{"formula": "Zn4Te3Se", "sg": "P-43m", "xc": "PBEsol+D3(BJ)", "V/N [Å^3/atom]": 26.5}
{"formula": "rock-salt TlBr", "sg": "Fm-3m", "case": "(001) surface, 13.5 Å film", "xc": "PBE0@PBE", "electron affinity (EA) [eV]": 2.26}
{"formula": "InOBr (indium oxybromide)", "sg": "Pmmn, no. 59", "case": "2D form, 2 ML", "xc": "DFT-LDA", "E_vac − E_VBM [eV]": 7.33}
{"formula": "LiCd", "sg": "R-3m", "case": "(10-10) surface, 3.5 Å film", "xc": "DFT (PBEsol)", "mean nearest-neighbour distance [Å]": 2.836, "film thickness (nucleus to nucleus) [Å]": 2.374, "minimum nearest-neighbour distance [Å]": 2.818}
{"formula": "chalcopyrite magnesium silicon nitride", "sg": "I-42d, no. 122", "case": "neutral Mg-site vacancy, 32-atom host supercell, chemical potentials taken from the elemental phases", "xc": "r2SCAN meta-GGA", "remark": "doubtful: it includes the strain energy of another functional's geometry", "E_f [eV]": 5.96}
{"formula": "K2NaCl3", "sg": "P-3m1, no. 164", "case": "neutral Na-site vacancy, -1.2% biaxial strain in the (0001) plane (cubic {111}), 24-atom supercell", "xc": "DFT (PBE)", "net μ_spin per cell [μB]": 0.999, "maximum spin magnetic moment on a single atom [μB]": 0.110}
{"formula": "C15 Au2Bi", "case": "neutral Au-site vacancy, 24-atom host supercell", "xc": "DFT (PBEsol)", "remark": "doubtful", "average DOS within approximately ±0.4 eV of the Fermi level [states/eV per atom]": 0.271}
{"formula": "AuCuSn2", "sg": "Pnnm, no. 58", "case": "(001) facet, 8.7 Å thick film", "xc": "DFT (PBE)", "surface energy per unit area [J/m²]": 0.67}